Simulation summary

Within DFT (r2SCAN), intermetallic Co2Al3RuCu2 in I4mm, tetragonal is found to have a mean density of states in a window of roughly ±0.4 eV centred on EF of 0.527 states/eV per atom, an electron spin polarization in an energy window around EF of -32.80 %, a highest Γ-point phonon frequency of the simulation cell of 356.6 cm⁻¹ and a maximum atom-resolved spin moment of 1.476 Bohr magnetons.